First-principles data

Q: What does rev-vdW-DF2 give for CHC surface species on a RuAl(100) slab with aluminum termination?
A: The shortest bond from adsorbate C to surface Al is 1.96 Å, the shortest bond from adsorbate C to surface Ru is 2.28 Å, the C-C bond length within the adsorbate is 1.38 Å and the C-H bond length within the adsorbate is 1.10 Å.

Q: What does rev-vdW-DF2 give for CH2CCHCCH2 adsorbed on Al-terminated θ-CuAl2(001)?
A: The shortest bond from adsorbate C to surface Al is 1.98 Å and the longest C-C bond length within the adsorbate is 1.51 Å.

Q: What does rev-vdW-DF2 give for CHC adsorbed on Al/Sc-terminated Al3Sc(111) precovered with 13.8 Al per nm² (1.16 nm² cell)?
A: The shortest bond from adsorbate C to surface Al is 1.96 Å, the shortest bond from adsorbate C to surface Sc is 2.33 Å, the C-C bond length within the adsorbate is 1.51 Å and the C-H bond length within the adsorbate is 1.10 Å.

Q: What does vdW-DF2 give for C2H2 adsorbed on bare NiAl(110) (coverage 1.08 per nm², intact)?
A: The shortest bond from adsorbate C to surface Al is 2.02 Å.

Task: estimate the rev-vdW-DF2 result for CCC adsorbed on Al-terminated Al3Ti(110).
Answer: shortest bond from adsorbate C to surface Al 1.97 Å, shortest bond from adsorbate C to surface Ti 2.29 Å and C-C bond length within the adsorbate 1.31 Å

Task: estimate the rev-vdW-DF2 result for CCCCC adsorbed on Al-terminated γ-TiAl(110).
Answer: shortest bond from adsorbate C to surface Al 2.04 Å, shortest bond from adsorbate C to surface Ti 2.12 Å and longest C-C bond length within the adsorbate 1.47 Å

Task: estimate the vdW-DF2 result for CO adsorbed on bare Al(111) (coverage 0.91 per nm², intact).
Answer: shortest bond from adsorbate C to surface Al 2.06 Å